First-principles data

At the RPBE//rev-vdW-DF2 level, CH₃CH* on Si-terminated Mo₃Si(110) (remark: the same calculation in rev-vdW-DF2 missed its lab check) shows a formation energy w.r.t. CH₄(g) + H₂(g) of 2.15 eV.
According to r2SCAN, the ruthenium-rich antiphase boundary in CsCl-type RuAl lying on (2 1 0) with a phase shift of 1/2[1 1̄ 1] has a site-to-nucleus distance of the largest interstitial site of 1.74 Å.
According to ωB97X-D3(BJ), gaseous NbH2(N(CH3)2)Cp2 has a magnitude of the dipole moment of 2.49 D.
According to r2SCAN+rVV10 on rescaled r2SCAN geometries, interstitial H in RhAl [Pm-3m] (most stable site, H next to 2 Rh, H taken from H2 gas) (remark: not checked against measurements) has an energy of solution ΔE_sol (ZPE not included) of 1.40 eV and a ZPE-corrected solution energy (ZPE from r2SCAN) of 1.44 eV.
According to PBE0-D3(BJ) on r2SCAN+rVV10 geometries, one HCl molecule in glassy Si₄O₅N₂ (lowest-energy interstitial site of one cell, centre 2.76 Å from the nearest pristine host atom, shortest contact with the host H···O 1.61 Å) (remark: not checked against measurements; a learned potential made the glass; for the intact gas, which may also react with the glass) has a binding energy of the dissolved species in the host (free gas as zero, negative if bound) of -0.27 eV.
At the HSE06 + Boltzmann transport with a constant mean free path level, BaAl₂ [Fd3̄m, No. 227] (DFT-r2SCAN optimised crystal structure) (remark: the same calculation in r2SCAN missed its lab check; the mean Hall coefficient's sign depends on the scattering that is assumed) shows a weak-field ordinary Hall coefficient at 295 K of 4.22 ×10⁻¹⁰ m³/C.
According to LC-ωPBE-D3(BJ)/SMD//B3LYP-D4 with no outer waters, the conversion of singlet distorted octahedral [ZrF(OH)₃(H₂O)₂] to singlet trigonal bipyramidal [ZrF(OH)₃(H₂O)] in aqueous solution (water in the balanced reaction taken as liquid) (remark: not checked against measurements) has a Gibbs energy change under standard-state conditions at 25 °C of 11.5 kJ/mol.
According to harmonic transition-state theory on r2SCAN+rVV10//rev-vdW-DF2, the reaction Ti(CH3)2Cl2* + H* → Ti(CH3)Cl2* + CH4* on Al-terminated γ-TiAl(110) (remark: the same calculation in rev-vdW-DF2 missed its lab check on barriers; the energy of spin polarization is rev-vdW-DF2's; the slab's lower magnetic state isn't used) has a base-10 logarithm of the per-site reverse rate constant in s⁻¹ at 300 °C and unit coverages of -0.1.
At the LAK on r2SCAN geometries level, an O atom (bonded to 3 In at 2.02 to 2.16 Å) in a-In-Zn-O (cation ratio In:Zn = 1:1) (pristine structure from quench run 1) (remark: such values missed their lab check; a learned potential made the glass) shows a ¹⁷O quadrupole coupling constant (C_Q) of 4.86 MHz.
At the r2SCAN+rVV10 level, Zn and Si co-doped wurtzite GaN (16.7% and 16.7% of cation sites, respectively) ((0001) film, εxx = εyy = 0%, single SQS cell (Ga₃₂Zn₈Si₈N₄₈)) shows a mass density ρ of 5.740 g/cm^3, an effective polar-mode frequency perpendicular to the c-axis of 552 1/cm and an effective polar phonon frequency for E ∥ c of 534 1/cm.
At the HSE06 level, a N interstitial in β-Si₃N₄ (charge 0, spin 1/2, about Cs symmetry, nucleus: Si with 4 N at 1.70 to 1.71 Å, 2.81 Å from the atom with the most spin) (remark: the isotropic part lacks core polarization) shows a ²⁹Si a_iso of 18.4 MHz and an anisotropic part b of the silicon-29 hyperfine interaction (where A∥ = a + 2b) of 0.29 MHz.
According to scalar-relativistic CCSD(T), the B + La system (two neutral atoms in free space) (lowest-energy electronic solution found, vs. two non-interacting atoms) (remark: not checked against measurements) has a potential energy of interaction with the atoms 0.15 Å apart of 9266.6 eV, a potential energy of interaction with the atoms 0.2 Å apart of 5351.7 eV, a potential energy of interaction with the atoms 0.25 Å apart of 3310.4 eV, a potential energy of interaction with the atoms 0.3 Å apart of 2178.3 eV, a potential energy of interaction with the atoms 0.35 Å apart of 1514.4 eV and a potential energy of interaction with the atoms 0.4 Å apart of 1095.2 eV.
According to HSE06 on r2SCAN geometries, copper interstitial in amorphous La₂Hf₂O₇ (q = -1, midgap Fermi level, mean over the most stable site in each supercell) (remark: not checked against measurements; a learned potential made the glass) has a dissolution energy with respect to a free Cu atom of 0.02 eV.
According to DD-RSH-CAM, Ta-site Ru in Ta₃N₅ [Cmcm, No. 63] (occupying 8f with 6 N neighbours at an average 2.09 Å) (remark: less sure for a partly filled d or f shell) has a trap level Et − Ev (3+/0) of 0.96 eV, a trap depth Ec − Et (3+/0) of 1.34 eV, a trap level Et − Ev (0/−) of 1.28 eV, a trap depth Ec − Et (0/−) of 1.02 eV, a trap level Et − Ev (−/2−) of 1.58 eV and a trap depth Ec − Et (−/2−) of 0.72 eV.
At the BEEF-vdW on rev-vdW-DF2 geometries level, an ordered monolayer of the phosphonic acid C8H19O3P (R-PO(OH)2 → RPO3* + H2, R = octyl) on pristine Ru(0001) (4.54 molecules per square nanometre, with 2 in the computational cell) (remark: this kind of calculation missed its lab check; such changes were mostly too negative) shows a work-function modification Δϕ due to the coating of -0.96 eV.
According to transition-state theory on r2SCAN+rVV10, the reaction C4H9O2* + H2 → C4H10O2 + H* at a full inhibitor layer of butanal (bound by butanal + H* → C4H9O*; 3.0 per nm²) on hydroxylated monoclinic ZrO₂(1̄11) facet bearing 4.5 bridging OH groups per square nanometer (supercell area 1.33 nm², p_gas = 10 Pa) (remark: this method missed its lab check on layers' densities and losses; the reference surface relaxed to a lower form) has an Arrhenius activation energy of the reaction from the adsorbed state at 250 °C of 1.25 eV, a log10 of the forward prefactor in s⁻¹ at 250 °C, with the adsorbed state as the initial state of 10.8, a log10 k_fwd (k_fwd in s⁻¹, adsorbed reactant) at 250 °C of -1.3, a log10 of the rate constant of the reverse reaction in s⁻¹ at 250 °C of 12.2, an Ea,des of the gaseous product at 250 °C (Arrhenius) of 1.52 eV and a log10 of the pre-exponential factor for product desorption in s⁻¹ at 250 °C of 18.4.
According to r2SCAN-D4//ωB97X-D3(BJ), the Cl-loss channel forming ZrCl₂⁻ in DEA to gaseous ZrCl₃ (remark: not checked against measurements) has a thermochemical threshold at 0 K of 3.96 eV.
According to optB88-vdW//PBE0-D3(BJ), the gas-phase reaction Si(CH3)3(N(C(CH3)(NCH3))(CH3)) → Si(CH3)3(NC(CH3)(NCH3)) + CH3 (remark: not checked against measurements; a species has a lower, rearranged form) has an enthalpy of reaction at 298 K of 314.0 kJ/mol.
At the harmonic transition-state theory on rev-vdW-DF2 level, AlCl* + H* → Al* + HCl* on the Mo(321) surface (remark: this method missed its lab check on barriers; no saddle, and the path may rise further) shows a log₁₀(k1/s⁻¹), forward step, per site with θ = 1 for each adsorbed reactant, T = 200 °C of -10.8, a log₁₀(k1/s⁻¹), forward step, per site with θ = 1 for each adsorbed reactant, T = 300 °C of -6.4 and a log₁₀(k1/s⁻¹), forward step, per site with θ = 1 for each adsorbed reactant, T = 400 °C of -3.3.
According to TASK on r2SCAN geometries, the anti-phase boundary on the (110) plane in ZnTe [F4̄3m, No. 216] (after a lateral shift from the ideal structure, 2% in-plane biaxial compressive strain, fault spacing 31 Å) (remark: not checked against measurements) has a theoretical band-gap shrinkage of 1.686 eV, a valence band maximum relative to that of the perfect crystal of 0.494 eV and a conduction band offset relative to the perfect crystal (positive upward) of -1.192 eV.
At the HSE06 on r2SCAN geometries level, an O atom (bonded to 1 In and 3 Zn; 3.27 Å from the defect) at interstitial H (charge +1; as a hydroxyl; nearest metals In at 2.5 Å, In at 2.6 Å, In at 2.7 Å, Zn at 2.9 Å and Ga at 3.2 Å) in amorphous InGaZnO4 of low density (4.75 g/cm³) (remark: such values missed their lab check; a learned potential made the glass) shows a ¹⁷O quadrupole coupling constant (C_Q) of 3.22 MHz.
At the a collision-limit estimate on r2SCAN-D4//PBE0-D3(BJ) level, the gas-phase reaction AsH2(SiMe3) → AsH2 + SiMe3 (remark: not checked against measurements) shows a log10 of an upper bound on the high-pressure rate constant in s⁻¹ at 200 °C of -12.0, a log10 of an upper bound on the high-pressure rate constant in s⁻¹ at 300 °C of -6.8 and a log10 of an upper bound on the high-pressure rate constant in s⁻¹ at 400 °C of -3.2.
At the RPBE//rev-vdW-DF2 level, Ta(HBr)NBr₃* on the N-terminated ε-TaN(101̄1) surface (remark: the same calculation in rev-vdW-DF2 missed its lab check; some starts fell apart, so it may be short-lived) shows a formation energy taking Ta(s), HBr(g), NH₃(g) and H₂(g) as the reference states of -5.14 eV.
At the r2SCAN level, an O atom (bonded to 2 In and 2 Zn; 3.50 Å from the defect) at interstitial H (charge -1; as a hydroxyl; nearest metals Zn at 2.2 Å, Zn at 2.3 Å, In at 2.5 Å, In at 2.6 Å and In at 2.6 Å) in amorphous In-Zn oxide (In:Zn = 1:3) (remark: such values missed their lab check; a learned potential made the glass; it may ionize in a larger cell; metals trap two of the electrons, and in HSE06 such forms are almost never as stable as charge +1; includes a lasting rearrangement of the glass) shows a ¹⁷O quadrupole coupling constant (C_Q) of -2.09 MHz and an EFG asymmetry parameter η of 0.84.